When SiHCl3(ads) → SiCl3(ads) + H(ads) on iPr-amd-precovered (1.3 nm⁻²) Co/Si-terminated CoSi(100) (1.56 nm² cell, iPr-amd: N,N'-diisopropylacetamidinate) is calculated with harmonic transition-state theory on r2SCAN+rVV10//rev-vdW-DF2 (remark: the same calculation in rev-vdW-DF2 missed its lab check on clean surfaces' barriers; any barrier to entering the layer is left out; the slab's lower magnetic state isn't used; may be too fast, as any rise to the separated fragments isn't counted), the log10 of the reactive uptake coefficient at 300 °C, excluding site blocking by the layer is -2.5. We ran detailed balance with unit sticking on rev-vdW-DF2 on Al(C2H5)3 adsorbed on Al-terminated NiAl(100) (remark: this method missed its lab check on binding energies; some starts fell apart, so it may be short-lived) and found that its log10(k_d/s⁻¹) for desorption at 200 °C is 3.0, its log10(k_d/s⁻¹) for desorption at 300 °C is 5.6 and its log10(k_d/s⁻¹) for desorption at 400 °C is 7.5.